Computed values

Crystal; Space group; Functional; Magnetic anisotropy constant K [MJ/m³]; Magnetic anisotropy energy (MAE) [meV per magnetic atom]; μ₀H_K [T]; Magnetic hardness parameter; Theoretical (BH)_max [kJ/m³]
Ta5CrFe4; P4/mmm, no. 123; r2SCAN with spin–orbit coupling; 0.82; 0.15; 8.0; 3.92; 13